formula	symmetry	functional	theoretical band gap [eV]
WPtHg	P4/nmm	HISS	0.00